Simulation summary

r2SCAN+rVV10 gives the band of the C-N stretch of N bonded to C and Mo (mixed with the Mo-N stretch of N bonded to C and Mo; the higher in wavenumber of 2 such; one mode per cell) at the reacting site after the step O-H* + Mo(NtBu)2(NMe2)2 → O-Mo(NtBu)2(NMe2)* + HNMe2 on α-cristobalite SiO2(101) with 4.9 single silanols per nm² (1.6 nm² cell) (remark: not checked against measurements; the product may have lower forms) an IR intensity per cell with the field normal to the surface of 9.0 km/mol.

ωB97M-V/SMD//B3LYP-D4 with no outer waters predicts that aqueous [Mg(C3H2O4)(OH)(H2O)3]⁻ (octahedral, singlet, ligand bound by 2 carboxyl O; ligand, in any protonation state: malonate) has a HOMO eigenvalue of -9.604 eV, a LUMO energy level (E_LUMO, potentially a diffuse state) of 0.628 eV, an implicit solvation energy of -393.8 kJ mol⁻¹ and a molecular dipole moment referenced to the center of mass of 15.68 D.

DFT-HSE06 gives Os on Hf's site in monoclinic HfO2 in P21/c (charge +3, spin 1/2, about C1 symmetry, nucleus: O with 1 Os at 1.94 Å and 3 Hf at 2.27 to 2.43 Å, 1.94 Å from the atom with the most spin) a ¹⁷O A-tensor eigenvalue of smallest magnitude of 7.71 MHz, a ¹⁷O principal hyperfine coupling constant (middle by magnitude) of 11.4 MHz, an oxygen-17 hyperfine interaction tensor eigenvalue farthest from zero of -37.6 MHz and a core contribution to the ¹⁷O Fermi contact term of 10.2 MHz.

r2SCAN+rVV10 with HSE06 band edges predicts that Li_Hf in CdI2-type hafnium(IV) sulfide (remark: a charge may not be stable) has a (1+/1-) CTL above the VBM of 0.19 eV and a (1+/1-) CTL below the CBM of 1.67 eV.

HSE06 on r2SCAN geometries predicts that a Zn atom (bonded to 4 O at 1.89 to 2.09 Å) in In-Ga-Zn oxide (amorphous, 3:1:1 metal atomic ratio) (defect-free, melt-quenched sample 6) (remark: such values missed their lab check; a learned potential made the glass) has a QCC C_Q for Zn-67 of -26.6 MHz.

DFT-r2SCAN gives an O atom (bonded to 1 In and 2 Zn; to 2 In and 2 Zn without the defect; 1.70 Å from the defect) at interstitial H (charge +1; as a hydroxyl; nearest metals Zn at 2.4 Å, In at 2.5 Å, Zn at 2.5 Å, In at 2.6 Å and Zn at 2.7 Å) in amorphous In-Ga-Zn oxide (In:Ga:Zn = 1:1:4) (remark: such values missed their lab check; a learned potential made the glass; includes a lasting rearrangement of the glass) a ¹⁷O quadrupole coupling constant (C_Q) of 2.97 MHz and a quadrupolar asymmetry parameter ηQ of 0.25.

ωB97M-V/SMD//B3LYP-D4 predicts that the reaction in water in which H₂O₂, acting with HCl, oxidizes the Si–Ge bond of SiH(OH)₂-GeH₃ (a molecular model of SiGe) (3 extra explicit H2O, preassociated etchant at 1 mol/L, multistep oxidation) (remark: this method missed its lab check) has an electronic energy of the product complex relative to the isolated reactants of -534.2 kJ mol⁻¹.

DFT-r2SCAN predicts that an O atom (bonded to 2 In and 2 Zn; 2.94 Å from the defect) at an O vacancy (charge +2; the missing O was bonded to 4 In; nearest metals In at 2.3 Å, In at 2.4 Å, In at 2.4 Å, Zn at 2.8 Å and In at 3.3 Å) in In-Ga-Zn oxide (amorphous, 1:1:2 metal atomic ratio) (remark: such values missed their lab check; a learned potential made the glass; includes a lasting rearrangement of the glass) has a ¹⁷O quadrupole coupling constant (C_Q) of -3.00 MHz and a quadrupolar asymmetry parameter ηQ of 0.28.

LAK on r2SCAN geometries gives an O atom (bonded to 2 Ga and 1 Zn; 3.66 Å from the defect) at an O vacancy holding one H (charge -1; as H on metal; the missing O was bonded to 3 Ga; nearest metals Ga at 1.6 Å, Ga at 2.1 Å, Ga at 2.2 Å, Zn at 3.2 Å and Ga at 3.6 Å) in amorphous oxide of Ga and Zn in the atomic ratio 5:1 (remark: such values missed their lab check; a learned potential made the glass; metals trap two of the electrons) a ¹⁷O quadrupole coupling constant (C_Q) of 4.00 MHz.

TASK gives Al₂O₃/In₀.₅Ga₀.₅As(110) with Ga_As near the interface (interface 2, lower (110) surface of In₀.₅Ga₀.₅As adjoining Al₂O₃: site 9.1 Å within In₀.₅Ga₀.₅As, bonded to 2 Ga + 2 In) (remark: one site in one model; one charge is only metastable; the same calculation in HSE06 missed its lab check) an Et − Ev (+2/+1), In₀.₅Ga₀.₅As of -0.46 eV and an Et − Ev (+1/0), In₀.₅Ga₀.₅As of -0.28 eV.

DFT-r2SCAN gives an O atom (bonded to 2 Ga and 1 Zn at 1.85 to 1.91 Å) in amorphous oxide of Ga and Zn in the atomic ratio 2:1 (defect-free, melt-quenched sample 6) (remark: such values missed their lab check; a learned potential made the glass) a ¹⁷O quadrupole coupling constant (C_Q) of 5.44 MHz and a quadrupolar asymmetry parameter ηQ of 0.07.

DFT (LDA) predicts that polar orthorhombic (Pca21) ZrO2 with In on 6.25% of the cation sites and compensating vacancies on 1.56% of the O sites (clamped to the polar phase's (001) plane at +2% biaxial strain, in its own lowest orientation, one quasi-random Zr30In2O63 cell) (remark: not checked against measurements) has a shortest edge length of the pseudo-cubic unit cell of 4.957 Å, a second-longest pseudocubic lattice parameter of 5.125 Å and a length of the longest pseudocubic cell edge of 5.316 Å.